First-principles data

Crystal	Symmetry	Case	Method	Result
As2 Ni1 Sr1	Cmcm	(100) surface plane, 8.7 Å thick	r2SCAN meta-GGA	N(E) within ~0.2 eV of E$_{F}$ 0.476 states/eV per atom
As2 Rh1 Zr6	P31m	neutral zirconium-site vacancy ($\mathrm{V_{Zr}}$) (13-fold site), 27-site supercell	optB88-vdW	N(E) within ~0.4 eV of E$_{F}$ 0.895 states/eV per atom